tellurium (Pm-3m), at 3 GPa | vdW-DF3-opt2 | DOS within ~0.2 eV of E_F 0.528 states/eV per atom | mean Fermi speed 16.43 10⁵ m/s
RuSn2 (Fm-3m) | rSCAN | DOS within ~0.2 eV of E_F 0.811 states/eV per atom | mean Fermi speed 5.418 10⁵ m/s
CeCu2Pb2 (I4/mmm) | r2SCAN | DOS within ~0.2 eV of E_F 0.602 states/eV per atom | spin polarization ratio near the Fermi energy 49.06 % | maximum local spin moment 1.017 Bohr magnetons
alpha-MoB2 (P6/mmm), +0.5% uniaxial strain along [1-100] | HISS | DOS within ~0.2 eV of E_F 0.389 states/eV per atom | mean Fermi speed 8.038 10⁵ m/s | strain energy per atom 0.286 meV atom⁻¹ | σ_uniaxial (tensile > 0) 2.218 GPa
Fe5Ga (Cmmm) | r2SCAN | DOS within ~0.2 eV of E_F 0.541 states/eV per atom | spin polarization ratio near the Fermi energy -36.76 % | maximum local spin moment 2.757 Bohr magnetons
Nb4GaC2P (P-6m2), at 4.5 GPa | AM05 | DOS within ~0.2 eV of E_F 0.367 states/eV per atom
MoN (P63/mmc), -1% biaxial strain in the (11-20) plane | r2SCAN | DOS within ~0.2 eV of E_F 0.354 states/eV per atom | strain energy per atom 4.895 meV atom⁻¹ | mean in-plane stress σ_∥ (positive = tensile) -7.972 GPa
Ir2Cu5 (R-3m), with the lattice vectors of Co2Cu5 | r2SCAN | DOS within ~0.2 eV of E_F 0.465 states/eV per atom
Sr2TaO4 (I4/mmm), ε_[100] = +1.5%, uniaxial | WC | DOS within ~0.2 eV of E_F 0.368 states/eV per atom
Pb2BiTaO6 (P4/mmm), at 6 GPa | PBEsol | DOS within ~0.2 eV of E_F 0.225 states/eV per atom
cobalt monoboride (Pnma) | mBEEF | DOS within ~0.2 eV of E_F 0.176 states/eV per atom
TaCu4Al3 (P4/mmm) | AM05 | DOS within ~0.2 eV of E_F 0.242 states/eV per atom
Mn8Ge (I4/mmm), with the lattice vectors of Co8Ge | r2SCAN | DOS within ~0.2 eV of E_F 1.079 states/eV per atom
Mg2Pt4B (Cmmm), -2% biaxial strain in the (001) plane | HSE03 (remark: doubtful: differences from other cells or methods may come from unequal k-meshes, smearings or other settings) | DOS within ~0.2 eV of E_F 0.230 states/eV per atom
CuAg2In2 (P-3m1) | v2-sregTM | DOS within ~0.2 eV of E_F 0.249 states/eV per atom
SrPtSn2Ge (I4mm) | HISS | DOS within ~0.2 eV of E_F 0.205 states/eV per atom | G_VRH 39.08 GPa | Young's modulus (Voigt–Reuss–Hill average) 100.6 GPa | elastic constant C11 134.0 GPa | elastic constant C12 38.07 GPa | elastic constant C13 58.60 GPa